Calculations on rock-salt NaBr in Fm-3m (-3.6% biaxial strain in the (001) plane, other dimensions held) with DFT-PBEsol (remark: doubtful) yield a strain energy of 13.63 meV per atom.

With DFT-PBEsol, we obtain for ferroelectric LiNbO3 in R3c (-1.6% uniaxial strain along [0001]) a strain energy of 1.779 meV per atom and a uniaxial normal stress (compression negative) of -3.204 GPa.

Calculations on rocksalt ZnO in No. 225 ((001) plane strained biaxially by -1%) with rigid-ion Morse (force field) yield a strain energy of 2.122 meV per atom and an average in-plane normal stress (+ tensile, − compressive) of -3.862 GPa.

Calculations on NaLiNb2O6 in No. 146 ((10-10) plane strained biaxially by +1%) with DFT-PBE yield a strain energy of 1.052 meV per atom and an average in-plane normal stress (+ tensile, − compressive) of 1.678 GPa.

With PBE+D3(BJ), we obtain for Bi3SbSeTe5 in No. 8 ((100) plane strained biaxially by -1%) a strain energy of 1.389 meV per atom and an average in-plane normal stress (+ tensile, − compressive) of -0.693 GPa.

Calculations on gamma-Nb4N3 in I4/mmm (+1.5% biaxial strain in the (110) plane, other dimensions held) with PET-OMat-S (machine-learned potential) yield a strain energy of 9.968 meV per atom and an average in-plane normal stress (+ tensile, − compressive) of 8.294 GPa.

With DFT-PBEsol, we obtain for Si4C3Ge in No. 186 (under uniaxial strain of -1.5% in the [0001] direction) a strain energy of 3.696 meV per atom and a uniaxial normal stress (compression negative) of -6.214 GPa.

With PBE+D3(BJ), we obtain for ordered Mg0.5Zn0.5Cl2 in No. 12 ((100) plane strained biaxially by +1.6%) a strain energy of 3.061 meV per atom and an average in-plane normal stress (+ tensile, − compressive) of 1.373 GPa.

With SevenNet-l3i5 (machine-learned potential), we obtain for cubic SrTiO3 (under uniaxial strain of +0.5% in the [111] direction) a strain energy of 0.234 meV per atom and a uniaxial normal stress (compression negative) of 1.224 GPa.

Calculations on SnGe13 in No. 8 ((010) plane strained biaxially by -1%) with DFT (LDA) yield a strain energy of 2.342 meV per atom and an average in-plane normal stress (+ tensile, − compressive) of -1.692 GPa.

With DFT-PBE, we obtain for Ti2N2O in No. 36 (ε = +2% along [100], all other strain components zero) a strain energy of 3.853 meV per atom and a uniaxial normal stress (compression negative) of 3.663 GPa.

With PET-OMat-S (machine-learned potential), we obtain for Sr2CdFeO4 in No. 139 ((100)-plane biaxial strain: -2.4%, cell clamped out of plane) a strain energy of 11.76 meV per atom and an average in-plane normal stress (+ tensile, − compressive) of -5.447 GPa.

Calculations on TaW7 in No. 12 ((001) plane strained biaxially by -0.75%) with GFN1-xTB (tight binding) yield a strain energy of 3.751 meV per atom and an average in-plane normal stress (+ tensile, − compressive) of -5.223 GPa.

Calculations on ordered Ge0.5Si2.5N4 in No. 82 ((100) plane strained biaxially by +1.5%) with PET-MAD-S 1.6 (machine-learned potential) yield a strain energy of 4.923 meV per atom and an average in-plane normal stress (+ tensile, − compressive) of 5.397 GPa.

Calculations on MnFe3 in P4/mmm (+1% biaxial strain in the (100) plane) with PET-OMat-S (machine-learned potential) yield a strain energy of 1.508 meV per atom and an average in-plane normal stress (+ tensile, − compressive) of 2.141 GPa.

With PET-OMat-S (machine-learned potential), we obtain for ScAlNb2O8 in No. 21 ((010) plane strained biaxially by +2.4%) a strain energy of 12.86 meV per atom and an average in-plane normal stress (+ tensile, − compressive) of 6.560 GPa.